Computed values

With r2SCAN with HSE06 band edges, we obtain for Ni on Cu's site in CuNiSbS3 (P212121) an unpaired-electron count n_unp at a net charge of +1 of 2, an unpaired-electron count n_unp at a net charge of 0 of 1 and an unpaired-electron count n_unp at a net charge of -1 of 0.00. With r2SCAN with HSE06 band edges, we obtain for an oxygen vacancy in barium tungsten oxide-II (Wyckoff 4e, x = 0.22, y = 0.73, z = 0.55) (remark: further charges may be stable) an unpaired-electron count n_unp at a net charge of +2 of 0.00, an unpaired-electron count n_unp at a net charge of +1 of 1 and an unpaired-electron count n_unp at a net charge of 0 of 0.00. Calculations on a cobalt substitutional on tin in Cu₂CdSnSe₂S₂ (C2) with r2SCAN with HSE06 band edges yield an unpaired-electron count n_unp at a net charge of 0 of 1 and an unpaired-electron count n_unp at a net charge of -1 of 4. With r2SCAN with HSE06 band edges, we obtain for a silicon substitutional on gallium in Sc₃Ga₅O₁₂ (Ia-3d) (Wyckoff 24d, x = 0.38, y = 0, z = 0.25) (remark: further charges may be stable) an unpaired-electron count n_unp at a net charge of +1 of 0.00 and an unpaired-electron count n_unp at a net charge of 0 of 1. Calculations on interstitial K in K2TiO3 (Cmcm) with r2SCAN with HSE06 band edges (remark: further charges may be stable) yield an unpaired-electron count n_unp at a net charge of +1 of 0.00 and an unpaired-electron count n_unp at a net charge of 0 of 1. With r2SCAN with HSE06 band edges, we obtain for interstitial zinc in Mg₄ZnO₅ (C2/m) (remark: further charges may be stable) an unpaired-electron count n_unp at a net charge of +2 of 0.00, an unpaired-electron count n_unp at a net charge of +1 of 1 and an unpaired-electron count n_unp at a net charge of 0 of 0.00. With r2SCAN with HSE06 band edges, we obtain for an iron substitutional on hafnium in beta-hafnium molybdate (C2/c) an unpaired-electron count n_unp at a net charge of +2 of 4, an unpaired-electron count n_unp at a net charge of +1 of 3, an unpaired-electron count n_unp at a net charge of 0 of 4, an unpaired-electron count n_unp at a net charge of -1 of 5 and an unpaired-electron count n_unp at a net charge of -2 of 4. With r2SCAN+rVV10 with HSE06 band edges, we obtain for a calcium-on-aluminum antisite in CaAl₂Te₄ (P4/nbm) (crystallographic site 2d, (x, y, z) = (0.75, 0.25, 0.5)) (remark: further charges may be stable) an unpaired-electron count n_unp at a net charge of 0 of 1 and an unpaired-electron count n_unp at a net charge of -1 of 0.00.